Calculated properties

Q: What does vdW-DF-cx give for Ca2O3V [Immm, no. 71] (-1.6% uniaxial strain along [010])?
A: The calculated E_g is 1.34 eV.

Q: What does DFT (PBEsol) give for CsKAgAs [Ama2]?
A: The calculated E_g is 1.14 eV.

Task: estimate the DD-PBE0 result for Zn2STe [P-4m2] (+1.6% uniaxial strain along [001], other dimensions held).
Answer: calculated E_g 1.71 eV
Measurements on unstrained ZnS0.5Te0.5 (alloy) find a band gap of 2.36 eV.

Q: What does DFT (LDA) give for GaLiNbRh [F-43m, no. 216]?
A: The calculated E_g is 0.31 eV.